Relaxed structures from a DFT study of Be on Ga's site at the As core of the perfect 60° dislocation in GaAs (F-43m)

They can include metastable forms and reference structures, such as a clean host or a free molecule. Learned potentials proposed many of the starting structures, and made any amorphous part.

The defect in the dipole's cell (As288BeGa287, charge -1), relaxed in r2SCAN:
576
Lattice="18.9511 -19.7375 -0.8986 22.6495 19.7375 0.508 0 0 16.0337" pbc="T T T"
As 24.819 -0.434 -0.227
As 23.009 -3.709 0.015
Ga 18.275 -2.899 0.01
Ga 25.313 -2.872 0.016
Ga 23.174 -6.173 0.142
As 20.649 -16.859 0.21
Ga 23.031 -16.027 0.207
As 23.193 -13.559 0.236
As 25.608 -10.276 0.232
Ga 20.926 -9.448 0.223
As 20.87 -6.99 0.165
As 27.957 -6.92 0.208
Ga 16.258 -6.127 0.233
As 16.026 -3.696 0.222
As 30.334 -3.433 0.19
Ga 16.126 -16.03 0.269
As 16.278 -13.577 0.327
Ga 25.558 -12.768 0.252
Ga 18.582 -12.733 0.266
As 18.622 -10.279 0.268
Ga 27.954 -9.441 0.272
Ga 30.298 -5.991 0.273
Ga 14.072 -9.46 0.388
As 14.017 -7.045 0.4
As 11.152 -0.654 0.389
As 11.79 -10.282 0.513
Ga 11.687 -3.028 0.459
Ga 32.874 -2.736 0.495
Ga 9.481 -6.365 0.625
As 7.166 -7.047 0.726
As 40.428 -0.435 0.664
As 33.502 -0.314 0.738
Ga 35.914 0.449 0.694
As 9.498 -3.986 0.752
As 36.463 2.872 0.839
Ga 5.178 -2.857 0.876
Ga 1.203 0.443 1.048
Ga 32.138 3.975 1.009
Ga 34.447 7.052 0.962
As 5.72 -0.442 1.071
Ga 8.156 0.323 1.066
As 8.833 2.741 1.139
As 29.902 3.114 1.145
As 32.133 6.363 1.061
Ga 27.561 7.078 1.242
Ga 29.817 10.284 1.166
Ga 11.372 3.442 1.268
As 11.318 5.999 1.252
Ga 13.652 6.92 1.327
As 13.657 9.445 1.276
As 27.524 9.497 1.259
Ga 16.001 10.271 1.349
Ga 25.333 13.589 1.341
Ga 25.44 3.743 1.413
As 18.399 6.143 1.407
As 25.312 6.189 1.354
Ga 20.703 6.977 1.403
As 20.667 9.441 1.377
Ga 22.971 10.28 1.352
As 23.028 12.738 1.381
As 16.063 12.761 1.355
Ga 18.423 13.558 1.398
As 25.508 16.04 1.42
As 16.241 2.81 1.462
As 23.206 2.859 1.504
Ga 18.538 3.671 1.491
As 18.622 16.023 1.459
Ga 20.998 16.866 1.466
As 14.458 -0.699 1.568
Ga 16.627 0.345 1.667
Ga 23.61 0.418 1.733
As 21.358 -0.444 1.751
As 28.272 -0.355 1.774
As 19.507 -3.715 2.026
Ga 21.778 -2.888 1.987
As 26.6 -3.657 2.065
Be 14.926 -2.949 2.072
Ga 28.943 -2.77 2.122
Ga 30.266 0.907 2.069
Ga 19.541 -16.019 2.222
Ga 22.043 -12.732 2.241
As 22.093 -10.267 2.229
Ga 24.423 -9.453 2.226
As 17.409 -7.001 2.226
As 24.387 -6.977 2.163
Ga 19.686 -6.165 2.16
Ga 26.712 -6.137 2.188
As 17.203 -16.88 2.259
As 19.711 -13.561 2.262
Ga 15.184 -12.72 2.346
As 29.119 -10.319 2.295
Ga 17.482 -9.441 2.276
As 31.475 -6.885 2.309
As 15.201 -10.288 2.375
Ga 12.88 -6.198 2.413
As 12.911 -3.791 2.388
Ga 10.65 -9.502 2.539
Ga 33.852 -6.12 2.455
As 34.013 -3.634 2.506
As 10.633 -7.105 2.598
Ga 36.451 -2.86 2.57
As 36.97 -0.429 2.687
Ga 39.355 0.424 2.677
Ga 6.078 -6.206 2.755
Ga 8.473 -3.099 2.789
Ga 32.57 0.735 2.786
As 6.166 -3.776 2.855
Ga 35.464 3.795 2.863
As 35.542 6.216 2.944
As 2.275 -0.415 3.045
As 33.173 3.089 2.981
As 9.065 -0.732 3.092
Ga 4.658 0.433 3.073
As 5.211 2.861 3.106
Ga 7.662 3.616 3.136
Ga 30.999 7.125 3.089
As 30.973 9.526 3.147
Ga 28.759 3.908 3.167
As 7.763 6.11 3.163
As 28.72 6.316 3.228
Ga 10.144 6.886 3.235
As 12.671 2.682 3.305
As 24.112 9.457 3.348
Ga 12.487 10.319 3.259
Ga 26.394 10.307 3.279
As 26.428 12.742 3.328
Ga 13.166 0.197 3.394
As 26.596 2.916 3.423
Ga 14.982 3.624 3.419
As 14.877 6.116 3.354
As 21.879 6.158 3.412
Ga 17.202 6.962 3.397
Ga 24.157 7.007 3.361
As 17.178 9.442 3.362
Ga 19.506 10.263 3.381
As 19.571 12.73 3.399
Ga 21.901 13.565 3.395
Ga 24.437 16.89 3.44
As 19.759 2.852 3.519
Ga 22.03 3.7 3.492
As 22.099 16.023 3.46
As 17.891 -0.458 3.712
Ga 20.143 0.401 3.712
Ga 27.038 0.499 3.725
As 24.819 -0.433 3.78
As 16.021 -3.72 3.966
As 23.009 -3.71 4.021
Ga 18.275 -2.906 3.997
Ga 25.313 -2.871 4.024
As 20.649 -16.859 4.218
Ga 23.031 -16.027 4.214
As 23.192 -13.559 4.245
As 25.608 -10.276 4.24
Ga 20.926 -9.448 4.231
As 20.869 -6.99 4.171
As 27.957 -6.92 4.216
Ga 23.174 -6.173 4.151
Ga 16.257 -6.135 4.22
As 30.334 -3.433 4.199
Ga 16.126 -16.03 4.277
As 16.277 -13.577 4.335
Ga 25.558 -12.768 4.261
Ga 18.582 -12.733 4.274
As 18.622 -10.279 4.273
Ga 27.954 -9.441 4.28
Ga 30.297 -5.991 4.282
Ga 14.072 -9.463 4.392
As 14.015 -7.047 4.39
Ga 11.692 -3.033 4.366
As 11.156 -0.655 4.391
As 11.79 -10.283 4.52
Ga 32.874 -2.735 4.504
Ga 9.482 -6.364 4.624
As 7.168 -7.046 4.734
As 9.504 -3.983 4.742
As 40.428 -0.435 4.672
As 33.501 -0.314 4.746
Ga 35.914 0.449 4.703
As 36.463 2.872 4.847
Ga 5.178 -2.857 4.884
Ga 32.138 3.974 5.017
Ga 34.447 7.051 4.969
As 5.717 -0.442 5.08
Ga 8.151 0.324 5.07
Ga 1.203 0.443 5.055
As 8.829 2.74 5.147
As 32.133 6.362 5.069
As 29.902 3.113 5.153
Ga 27.561 7.078 5.25
Ga 29.818 10.285 5.172
Ga 11.368 3.436 5.27
As 11.318 5.995 5.259
Ga 13.652 6.918 5.334
As 13.657 9.444 5.284
As 27.525 9.498 5.266
Ga 25.334 13.589 5.349
Ga 25.44 3.743 5.421
As 18.402 6.149 5.415
As 25.312 6.189 5.362
Ga 20.707 6.98 5.411
As 20.668 9.443 5.385
Ga 16 10.271 5.357
Ga 22.972 10.281 5.36
As 23.028 12.738 5.389
As 16.063 12.761 5.363
Ga 18.423 13.558 5.406
As 25.508 16.041 5.428
As 14.443 -0.559 5.549
As 16.248 2.826 5.468
As 23.206 2.859 5.512
Ga 18.547 3.679 5.497
As 18.621 16.023 5.467
Ga 20.998 16.865 5.475
Ga 16.669 0.372 5.667
Ga 23.611 0.418 5.741
As 21.357 -0.444 5.757
As 28.272 -0.356 5.783
As 19.5 -3.719 6.021
Ga 14.955 -2.958 6.025
Ga 21.775 -2.886 5.989
As 26.6 -3.657 6.073
Ga 28.944 -2.77 6.131
Ga 30.266 0.907 6.078
Ga 19.541 -16.02 6.231
Ga 22.043 -12.733 6.25
As 22.093 -10.268 6.237
Ga 24.423 -9.454 6.234
As 17.41 -6.999 6.221
As 24.387 -6.978 6.171
Ga 19.69 -6.169 6.167
Ga 26.713 -6.138 6.196
As 17.203 -16.88 6.268
As 19.711 -13.561 6.271
As 29.119 -10.321 6.304
Ga 17.481 -9.442 6.279
As 31.475 -6.886 6.317
Ga 15.184 -12.721 6.353
As 15.2 -10.289 6.381
Ga 12.878 -6.256 6.412
As 12.758 -3.847 6.392
Ga 10.643 -9.515 6.546
Ga 33.852 -6.121 6.463
As 34.013 -3.635 6.515
As 10.619 -7.119 6.604
Ga 36.451 -2.86 6.578
As 36.97 -0.429 6.695
Ga 39.355 0.424 6.686
Ga 6.08 -6.205 6.761
Ga 8.483 -3.099 6.786
Ga 32.57 0.735 6.795
As 6.174 -3.775 6.859
Ga 35.464 3.795 6.871
As 33.172 3.089 6.99
As 35.542 6.216 6.952
As 9.06 -0.73 7.098
As 2.274 -0.415 7.054
Ga 4.656 0.434 7.081
As 5.21 2.862 7.115
Ga 7.661 3.616 7.146
Ga 30.997 7.12 7.097
Ga 28.758 3.906 7.175
As 7.763 6.109 7.171
As 28.718 6.313 7.236
Ga 10.144 6.884 7.243
As 30.967 9.52 7.155
As 12.671 2.695 7.318
Ga 12.487 10.318 7.268
Ga 26.395 10.308 7.287
As 26.429 12.743 7.336
Ga 13.159 0.22 7.436
As 26.595 2.915 7.431
Ga 14.989 3.629 7.431
As 14.878 6.119 7.363
As 21.88 6.159 7.42
Ga 17.204 6.963 7.406
Ga 24.158 7.008 7.37
As 17.178 9.443 7.37
As 24.113 9.457 7.356
Ga 19.507 10.264 7.389
As 19.571 12.73 7.407
Ga 21.901 13.565 7.403
Ga 24.437 16.89 7.448
As 19.762 2.855 7.528
Ga 22.033 3.701 7.5
As 22.099 16.023 7.469
As 17.895 -0.452 7.726
Ga 20.151 0.405 7.721
Ga 27.038 0.498 7.734
As 24.819 -0.434 7.789
As 23.006 -3.71 8.026
Ga 18.33 -2.888 8.012
Ga 25.311 -2.872 8.031
As 16.093 -3.754 8.091
As 20.648 -16.858 8.227
Ga 23.031 -16.027 8.224
As 25.608 -10.276 8.249
Ga 20.926 -9.45 8.239
As 20.87 -6.991 8.179
As 27.957 -6.921 8.225
Ga 16.271 -6.189 8.236
Ga 23.175 -6.172 8.158
As 30.333 -3.433 8.208
Ga 16.126 -16.031 8.285
As 16.277 -13.577 8.343
As 23.192 -13.559 8.254
Ga 25.558 -12.768 8.27
Ga 18.581 -12.733 8.281
As 18.621 -10.278 8.28
Ga 27.954 -9.443 8.289
Ga 30.297 -5.991 8.29
Ga 14.072 -9.473 8.402
As 14.013 -7.054 8.404
Ga 11.66 -3.024 8.42
As 11.146 -0.648 8.403
As 11.788 -10.285 8.528
Ga 32.874 -2.736 8.512
Ga 9.481 -6.368 8.635
As 7.166 -7.048 8.742
As 40.428 -0.435 8.681
Ga 35.914 0.449 8.711
As 9.48 -3.986 8.757
As 33.502 -0.315 8.755
Ga 5.181 -2.858 8.889
As 36.463 2.872 8.855
Ga 32.138 3.973 9.026
Ga 34.446 7.048 8.978
As 5.714 -0.442 9.088
Ga 8.145 0.323 9.081
Ga 1.202 0.443 9.064
As 32.132 6.361 9.078
As 8.828 2.739 9.156
As 29.902 3.112 9.162
Ga 29.816 10.283 9.181
Ga 11.366 3.44 9.287
As 11.318 5.996 9.27
Ga 13.652 6.919 9.345
Ga 27.561 7.077 9.258
As 13.657 9.444 9.293
As 27.523 9.497 9.275
Ga 25.441 3.743 9.43
As 18.403 6.15 9.424
As 25.312 6.189 9.37
Ga 20.708 6.981 9.42
As 20.668 9.444 9.393
Ga 16.001 10.271 9.366
Ga 22.973 10.282 9.368
As 23.029 12.739 9.398
As 16.063 12.761 9.372
Ga 18.423 13.558 9.414
Ga 25.334 13.589 9.357
As 25.51 16.041 9.435
As 16.251 2.829 9.48
As 23.207 2.86 9.521
Ga 18.551 3.682 9.508
As 18.622 16.023 9.476
Ga 20.998 16.866 9.484
As 14.447 -0.549 9.572
Ga 16.677 0.377 9.686
Ga 23.613 0.419 9.75
As 21.36 -0.443 9.767
As 28.271 -0.356 9.791
As 19.514 -3.718 10.043
Ga 21.788 -2.885 10.004
As 26.597 -3.657 10.081
Ga 14.94 -2.936 10.093
Ga 28.942 -2.77 10.139
Ga 30.266 0.906 10.086
Ga 19.54 -16.018 10.239
As 22.092 -10.268 10.246
Ga 24.423 -9.454 10.243
As 17.418 -7.01 10.245
As 24.386 -6.977 10.18
Ga 19.696 -6.172 10.177
Ga 26.712 -6.138 10.204
As 17.203 -16.88 10.276
As 19.71 -13.559 10.28
Ga 22.042 -12.733 10.258
As 29.12 -10.322 10.313
Ga 17.485 -9.453 10.293
As 31.475 -6.886 10.326
Ga 15.184 -12.723 10.363
As 15.2 -10.291 10.392
Ga 12.877 -6.263 10.429
As 12.753 -3.852 10.413
Ga 33.852 -6.121 10.472
As 34.013 -3.635 10.523
Ga 10.643 -9.517 10.556
As 10.617 -7.121 10.614
Ga 36.451 -2.86 10.587
As 36.97 -0.429 10.704
Ga 39.355 0.424 10.694
Ga 6.079 -6.207 10.771
Ga 8.471 -3.098 10.806
Ga 32.57 0.734 10.803
As 6.166 -3.777 10.871
Ga 35.464 3.794 10.88
As 33.172 3.089 10.998
As 35.541 6.215 10.961
As 9.056 -0.731 11.109
As 2.273 -0.415 11.062
Ga 4.655 0.433 11.091
As 5.21 2.861 11.124
Ga 30.997 7.119 11.106
Ga 7.661 3.614 11.156
Ga 28.758 3.906 11.184
As 7.764 6.109 11.18
As 28.718 6.313 11.245
As 30.966 9.519 11.163
As 12.673 2.694 11.331
Ga 10.144 6.883 11.255
Ga 12.487 10.318 11.277
Ga 26.394 10.307 11.296
As 26.428 12.742 11.345
As 26.595 2.915 11.44
Ga 14.99 3.629 11.444
As 14.878 6.119 11.373
As 21.88 6.159 11.43
Ga 17.204 6.964 11.416
Ga 24.158 7.007 11.379
As 17.178 9.443 11.379
As 24.112 9.457 11.365
Ga 19.507 10.264 11.398
As 19.571 12.731 11.416
Ga 21.902 13.565 11.412
Ga 13.166 0.22 11.472
As 19.762 2.855 11.539
Ga 22.034 3.702 11.51
As 22.101 16.023 11.477
Ga 24.44 16.889 11.457
As 17.896 -0.451 11.74
Ga 20.153 0.406 11.731
Ga 27.038 0.498 11.742
As 24.819 -0.434 11.798
As 23.006 -3.709 12.044
Ga 18.33 -2.888 12.029
Ga 25.311 -2.872 12.043
As 16.093 -3.75 12.132
As 20.648 -16.858 12.235
Ga 23.031 -16.027 12.232
Ga 20.926 -9.45 12.249
As 20.871 -6.991 12.191
As 27.957 -6.92 12.233
Ga 23.176 -6.172 12.168
As 30.334 -3.433 12.215
Ga 16.126 -16.03 12.294
As 23.192 -13.559 12.262
Ga 25.558 -12.768 12.278
Ga 18.581 -12.732 12.293
As 18.621 -10.277 12.297
As 25.608 -10.276 12.257
Ga 27.954 -9.441 12.297
Ga 16.271 -6.187 12.254
Ga 30.297 -5.991 12.299
As 16.277 -13.577 12.353
Ga 14.073 -9.473 12.413
As 14.014 -7.054 12.418
Ga 11.658 -3.023 12.447
As 11.142 -0.649 12.415
As 11.788 -10.285 12.538
Ga 32.874 -2.736 12.521
Ga 9.481 -6.368 12.648
As 40.428 -0.435 12.689
Ga 35.914 0.449 12.72
As 7.165 -7.048 12.751
As 9.478 -3.987 12.77
As 33.501 -0.314 12.763
Ga 5.181 -2.859 12.904
As 36.462 2.872 12.864
Ga 32.138 3.974 13.034
Ga 34.447 7.049 12.987
As 5.714 -0.442 13.097
Ga 8.144 0.322 13.094
Ga 1.202 0.443 13.073
As 32.132 6.361 13.087
As 8.829 2.737 13.166
As 29.902 3.112 13.17
Ga 29.816 10.283 13.191
Ga 11.371 3.432 13.304
As 11.319 5.993 13.28
Ga 27.561 7.077 13.267
As 13.657 9.443 13.302
As 27.523 9.497 13.284
Ga 25.44 3.743 13.438
As 18.402 6.15 13.433
As 25.312 6.189 13.379
Ga 13.652 6.918 13.355
Ga 20.707 6.981 13.429
As 20.668 9.444 13.402
Ga 16 10.271 13.375
Ga 22.972 10.282 13.377
As 23.029 12.739 13.406
As 16.063 12.761 13.38
Ga 18.423 13.558 13.423
Ga 25.334 13.589 13.366
As 25.51 16.04 13.446
As 16.249 2.827 13.491
As 23.206 2.859 13.53
Ga 18.548 3.68 13.518
As 18.622 16.023 13.484
Ga 20.999 16.865 13.491
As 14.447 -0.562 13.597
Ga 16.671 0.373 13.702
As 21.359 -0.443 13.778
As 28.272 -0.356 13.8
Ga 23.612 0.418 13.759
Ga 21.776 -2.885 14.019
As 19.5 -3.716 14.066
As 26.6 -3.657 14.09
Ga 28.944 -2.77 14.148
Ga 30.266 0.906 14.095
Ga 19.541 -16.019 14.248
As 24.387 -6.977 14.188
Ga 19.69 -6.168 14.187
Ga 26.713 -6.137 14.213
Ga 14.959 -2.948 14.163
As 17.203 -16.88 14.285
As 19.711 -13.561 14.288
Ga 22.043 -12.733 14.267
As 22.093 -10.268 14.255
As 29.119 -10.32 14.32
Ga 24.423 -9.454 14.251
Ga 17.481 -9.44 14.307
As 17.41 -6.995 14.269
As 31.475 -6.886 14.334
Ga 15.184 -12.72 14.372
As 15.2 -10.288 14.403
Ga 12.878 -6.256 14.446
As 12.754 -3.847 14.432
Ga 33.852 -6.12 14.48
As 34.013 -3.635 14.531
Ga 10.643 -9.515 14.566
As 10.618 -7.119 14.625
Ga 36.452 -2.86 14.595
As 36.971 -0.429 14.712
Ga 39.355 0.424 14.703
Ga 6.079 -6.206 14.781
Ga 8.483 -3.098 14.825
Ga 32.57 0.735 14.812
As 6.174 -3.776 14.883
Ga 35.464 3.795 14.888
As 33.172 3.09 15.007
As 35.542 6.216 14.97
As 9.067 -0.73 15.116
As 2.274 -0.415 15.071
Ga 4.657 0.433 15.102
As 5.21 2.862 15.132
Ga 30.997 7.12 15.115
Ga 7.662 3.615 15.165
Ga 28.758 3.906 15.192
As 7.764 6.109 15.188
As 30.967 9.52 15.172
As 12.676 2.675 15.345
As 28.718 6.313 15.253
Ga 10.144 6.886 15.261
Ga 12.487 10.318 15.285
Ga 26.394 10.308 15.305
As 26.595 2.915 15.448
As 14.878 6.117 15.381
As 21.879 6.159 15.438
Ga 17.202 6.962 15.424
Ga 24.157 7.007 15.387
As 17.178 9.443 15.388
As 24.112 9.457 15.374
Ga 19.507 10.263 15.406
As 19.571 12.73 15.424
As 26.429 12.743 15.354
Ga 21.901 13.565 15.42
Ga 13.209 0.194 15.534
As 19.76 2.853 15.547
Ga 14.982 3.625 15.454
Ga 22.031 3.701 15.519
As 22.099 16.023 15.486
Ga 24.438 16.89 15.465
As 17.892 -0.452 15.75
Ga 20.145 0.403 15.74
Ga 27.038 0.498 15.751
